Calculated properties

* Cu–Y pair (neutral atoms, isolated), lowest electronic state found, interaction energy divided by the bare nuclear Coulomb repulsion: scalar-relativistic r2SCAN (remark: not checked against measurements) screening function (0.6 Å apart) 0.0372, screening function (0.7 Å apart) 0.0237, screening function (0.8 Å apart) 0.0153, screening function (0.9 Å apart) 0.0102, screening function (1 Å apart) 0.00694, screening function (1.1 Å apart) 0.00477
* one Hf atom on free-standing 1L 1H-MoS2 with a 21.8°-misoriented 5-7 tilt boundary with Mo-Mo bonds: HSE06+rVV10 on r2SCAN+rVV10 geometries (remark: the same calculation in r2SCAN+rVV10 missed its lab check) binding energy (at its deepest site, against the free atom, positive if bound) 7.43 eV, energy relative to the free atom (at the transition state for passing through) -6.09 eV, energy relative to an adatom on the pristine sheet (at its deepest site) -4.80 eV, energy relative to an adatom on the pristine sheet (at the transition state for passing through) -3.46 eV
* [Al(NMe2)3]2 adsorbed on α-cristobalite SiO2(101) with 4.9 single silanols per nm², adsorbed as the whole molecule, 0.61 per square nanometre: ωB97M-V//r2SCAN+rVV10 (remark: the same calculation in r2SCAN+rVV10 missed its lab check) adsorption energy (negative if bound) -1.35 eV
* rearranged form of bare C54-TiSi2(001), after adsorbing 15.3 Cl per nm², A = 1.57 nm² per surface cell: r2SCAN+rVV10 (remark: a rebuilt layer, which a real surface needn't reach; from a provisional projection) mean ICOHP of the intact back bonds to Si before the modification (surface Ti bonded to 1 Cl of the added atoms) -1.66 eV, mean ICOHP of the intact back bonds to Si after the modification (surface Ti bonded to 1 Cl of the added atoms) -1.53 eV
* one additional Cu atom in a densified amorphous SiO2 network, charge +1, Fermi level at the gap centre, ⟨lowest-energy site⟩ averaged over the simulation cells: DFT (r2SCAN) (remark: not checked against measurements; the glass is a bond-switching model) solution energy (against bulk Cu) 1.96 eV, solution energy (against a free Cu atom) -1.94 eV
* aqueous cleavage of the Si-Ge bond of Si(OSiH3)(GeH3)2-GeH3 (a cluster model of SiGe under its native oxide) by HF, extra explicit waters: 3, etchant: 1 M, mechanism: associative: r2SCAN-D4/SMD//B3LYP-D4 (remark: this method missed its lab check; ωB97M-V's barriers for Ge and SiGe are far above those from measured etch rates) Gibbs energy barrier at 25 °C (largest rise from the reactants or any minimum reached first) 80.7 kJ/mol, log10 of the Eyring rate per bond in s⁻¹ (25 °C, 1 mol/L of etchant) -1.3
* one Pb atom on free-standing monolayer 1H-WSe2 with one W vacancy, where it lands from above: r2SCAN+rVV10 (remark: this method missed its lab check) height above the sheet's mid-plane 3.10 Å
* the reaction CH2NH* → CH2N* + H* on Mo(111): RPBE//rev-vdW-DF2 (remark: not checked against measurements) reaction energy (each species adsorbed separately) -0.18 eV
* amorphous InGaO_x (In/Ga = 1/2), Ga atom (bonded to 5 O; 2.08 Å from the defect) at an O vacancy holding one H (charge +1; as H on metal; the missing O was bonded to 1 In and 3 Ga; nearest metals Ga at 2.1 Å, Ga at 2.1 Å, In at 2.2 Å, Ga at 2.4 Å and Ga at 3.2 Å): DFT (r2SCAN) (remark: not checked against measurements; a learned potential made the glass; without the cell's charged background, about 0.2 eV higher per unit of positive charge; with the core hole its sign may differ) initial-state Ga 1s binding-energy shift (relative to its element's mean in the defect-free film) 0.50 eV, initial-state Ga 1s binding-energy shift (relative to the same atom without the defect) 0.22 eV
* FeO(OH)2 → Fe(OH)2 + O (gas phase): ωB97M-V//ωB97X-D3(BJ) (remark: not checked against measurements; unsure, as CCSD(T) disagrees; the double hybrid and the other functionals disagree) bond dissociation energy at 0 K 2.48 eV
* Σ33 [11-2] symmetrical tilt boundary on the (714) plane in b.c.c. tantalum: RPBE (remark: the same calculation in r2SCAN missed its lab check; may depend on the cell's size) grain boundary energy 1.304 J/m²
* Cu [Fm-3m], Mg-S pair (Mg on Cu's site and S on Cu's site), 108-site supercell: DFT (r2SCAN) Mg-S distance (in the most stable configuration found) 2.63 Å